Within r2SCAN+rVV10, gallium-doped wurtzite Al0.83Sc0.17N (50% of cation sites) (stress-free, one quasi-random Ga24Al16Sc8N48 cell) is found to have a mean Born effective charge of N (perpendicular to c) of -2.69 e and a mean Born effective charge of N (along c) of -2.83 e. Within r2SCAN+rVV10, wurtzite Al0.75Sc0.25N with Si on 6.25% of the cation sites and compensating vacancies on 2.08% of the cation sites ((0001) film at +3% biaxial strain, one quasi-random Al32Sc12Si3N48 cell) is found to have a mean Born effective charge of N (perpendicular to c) of -2.70 e and a mean Born effective charge of N (along c) of -2.93 e. Within r2SCAN+rVV10, wurtzite GaN with Zn on 8.33% of the cation sites and Ta on 4.17% of the cation sites (stress-free, one quasi-random Ga42Zn4Ta2N48 cell) is found to have a mean Born effective charge of N (perpendicular to c) of -2.65 e and a mean Born effective charge of N (along c) of -2.79 e. Within r2SCAN+rVV10, hexagonal wurtzite Al0.75Sc0.25N having Be on 6.25% of its cation sites and compensating vacancies on 2.08% of its N sites (stress-free, one quasi-random Al33Sc12Be3N47 cell) is found to have a mean Born effective charge of N (perpendicular to c) of -2.68 e and a mean Born effective charge of N (along c) of -2.83 e. wurtzite AlN with Ca on 4.17% of the cation sites and Si on 4.17% of the cation sites (stress-free, one quasi-random Al44Ca2Si2N48 cell) was studied in r2SCAN+rVV10, where its mean Born effective charge of N (perpendicular to c) equals -2.55 e and its mean Born effective charge of N (along c) equals -2.69 e. yttrium-doped wurtzite Ga0.75Sc0.25N (8.33% of cation sites) (stress-free, one quasi-random Ga32Sc12Y4N48 cell) was studied in r2SCAN+rVV10, where its mean Born effective charge of N (perpendicular to c) equals -2.84 e and its mean Born effective charge of N (along c) equals -2.99 e. Within r2SCAN+rVV10, AlN (wurtzite), B content 4.17% and Lu content 4.17% of cation sites (stress-free, one quasi-random Al44B2Lu2N48 cell) is found to have a mean Born effective charge of N (perpendicular to c) of -2.55 e and a mean Born effective charge of N (along c) of -2.70 e. AlN (wurtzite), Mg content 16.7% and Ti content 16.7% of cation sites ((0001) film at +3% biaxial strain, one quasi-random Al32Mg8Ti8N48 cell) was studied in r2SCAN+rVV10, where its mean Born effective charge of N (perpendicular to c) equals -2.65 e and its mean Born effective charge of N (along c) equals -2.91 e.